Computed values

| Crystal | Symmetry | Case | Method | Result |
|---|---|---|---|---|
| manganese niobate | P4₂/mnm, #136 | gap: HSE06, wavelength: 193, thickness: 500 | r2SCAN+U with independent particles and HSE06's gap, where absorption reaches 1 per μm | threshold energy hν for an absorption coefficient of 1 per micron 2.64 eV |
| cadmium gallate (112̄0) surface | R3m, #160 | - | PBEsol | valence band maximum below the vacuum level 6.12 eV |
| Ti₉Sn₄O₂₆ (001) surface | C2/m, #12 | - | r2SCAN | surface energy per unit area 0.73 J m⁻² |
| Hf₃TiTe₂ | P4mm, #99 | - | r2SCAN+D4 | K0 48 GPa |